DFT results

monoclinic HgCrIrO$_6$ [C2] by r2SCAN meta-GGA -> magnitude of m$_s$(Cr) with SOC 1.66 μB, magnitude of m$_s$(Ir) with SOC 0.72 μB
trigonal K$_3$Li$_2$HgF$_9$ [P-3m1] by r2SCAN meta-GGA -> magnitude of m$_s$(Hg) with SOC 0.54 μB
orthorhombic Ti$_3$TaNb$_4$ [Immm] by r2SCAN meta-GGA -> magnitude of m$_s$(Ti) with SOC 0.60 μB, net spin magnetic moment including spin–orbit interaction 2.51 μB per formula unit
monoclinic Na$_3$Ce$_2$NpTe$_6$ [C2/m] by r2SCAN+rVV10 -> magnitude of m$_s$(Ce) with SOC 1.05 μB, magnitude of m$_s$(Np) with SOC 3.68 μB, net spin magnetic moment including spin–orbit interaction 5.87 μB per formula unit
CaSnVF6 [P-31c] by r2SCAN+U -> magnitude of m$_s$(V) with SOC 2.28 μB, net spin magnetic moment including spin–orbit interaction 3.00 μB per formula unit
Rb2NaPu3O12 [R-3m] by r2SCAN meta-GGA -> magnitude of m$_s$(Pu) with SOC 0.95 μB, net spin magnetic moment including spin–orbit interaction 0.97 μB per formula unit
YbCd4O(BO3)3 [Cm] by r2SCAN meta-GGA -> magnitude of m$_s$(Yb) with SOC 0.85 μB, net spin magnetic moment including spin–orbit interaction 0.91 μB per formula unit
K3Sr2US6 [C2/m, #12] by r2SCAN+rVV10 -> magnitude of m$_s$(U) with SOC 1.10 μB, net spin magnetic moment including spin–orbit interaction 0.94 μB per formula unit